With r2SCAN+rVV10//rev-vdW-DF2, we obtain for adsorbed (CH3)2NNH2 → adsorbed CH3N(CH2)NH2 + adsorbed H on Ru(0001) bearing 3.1 Me-amd ligands per nm² (1.59 nm² cell, Me-amd: N,N'-dimethylacetamidinate) (remark: the same calculation in rev-vdW-DF2 missed its lab check on clean surfaces' barriers; any barrier to entering the layer is left out) a saddle-point energy with respect to the gaseous reactant of -0.06 eV.
With optB88-vdW//rev-vdW-DF2, we obtain for the reaction Ir(CH2CHCHCH2)(Cp)* → Ir(CH2CHCHCH2)* + (Cp)* on Ir(111) precovered with 5.6 NH per nm² (lateral cell area: 1.61 nm²) (remark: the same calculation in rev-vdW-DF2 missed its lab check on clean surfaces' barriers; the layer has a lower arrangement that the search missed; counts from the reactant's rearranged layer; the top may be too high, as its layer is in a higher form than the reactant's; the search may have missed a lower arrangement of the layer; DFT didn't follow the whole path) a saddle-point energy with respect to the gaseous reactant of 1.22 eV.
Calculations on the reaction HCOOH* → HCO* + OH* on Rh(111) precovered with 3.0 PF3 per nm² (1.01 nm² cell) with r2SCAN+rVV10//rev-vdW-DF2 (remark: the same calculation in rev-vdW-DF2 missed its lab check on clean surfaces' barriers; the barrier may be too high, as the path starts above the reactants' lowest state; any barrier to entering the layer is left out; the slab's lower magnetic state isn't used) yield a saddle-point energy with respect to the gaseous reactant of -0.51 eV.
Calculations on the reaction Al(CH3)3* → Al(CH3)2* + CH3* on Mo(321) precovered with 6.3 Br per nm² (1.11 nm² cell) with r2SCAN+rVV10//rev-vdW-DF2 (remark: the same calculation in rev-vdW-DF2 missed its lab check on clean surfaces' barriers) yield a saddle-point energy with respect to the gaseous reactant of -0.80 eV.